Simulation summary

formula & space group & case & method & remark & E_vac − E_VBM [eV] \\
\hline
RbNa4I5 & C2/m & (110) surface, 8.8 Å film & LDA & - & 5.74 \\
GeTe₂ & C2/c & (001) slab, 11.5 Å thick & AM05 & - & 5.20 \\
CaMg₂AsSb & P3m1 & (11-20) slab, 9.0 Å thick & LDA & - & 4.65 \\
HgZn₃SSe₃ & Cm & (010) slab, 4.0 Å thick & r2SCAN & - & 5.99 \\
CaOCl & - & neutral Cl vacancy in a sheet, 24-atom cell & r2SCAN & doubtful & 6.93 \\
CsAgSnCl₆ & P312 & (11-20) slab, 13.6 Å thick & PBEsol & - & 6.43 \\
FrCuO & Cmcm & (100) slab, 15.2 Å thick & r²SCAN+D4 & - & 2.22 \\
B3 LiCl & - & (110) slab, 15.4 Å thick & LDA & - & 7.71 \\
Ca₂CdAsSb & Cmc2₁ & (100) slab, 4.4 Å thick & WC & - & 3.41 \\
vacancy-ordered double perovskite Rb₂PdBr₆ & Fm-3m & (110) slab, 14.6 Å thick & LDA & - & 6.58 \\
AuSnSbTe₃ & P2₁/m & (010) slab, 4.3 Å thick & HSE06 & - & 5.16 \\
In₆Ga₂TeSe₇ & Cm & 2D sheet, 2L & PBEsol+D3(BJ) & doubtful & 5.22 \\
AuTlBr₄ & C2/m & 2D sheet, 2L & r2SCAN & - & 6.90 \\
CuAlTe₂ & - & neutral Te monovacancy (site 1 of 2) in a sheet, 36 atoms per supercell & HSEsol & - & 5.27 \\
PbBiO₂F & P2₁/m & (100) slab, 12.3 Å thick & PBEsol & - & 5.40 \\
PbSnSSe & R3m & (11-20) slab, 6.3 Å thick & r²SCAN+rVV10 & doubtful: the cells may differ in a second way, such as a distortion that only some of them made, so their differences needn't come from the stated change & 4.42 \\